DFT results

Q: What does r²SCAN give for P at the Si position in zirconium silicate (ZrSiO4) (I41/amd, tetragonal) (charge +1, D2d symmetry)?
A: The mean P–O distance (defect P to 4 O neighbours) is 1.539 Å and the net spin magnetic moment is 0 μB.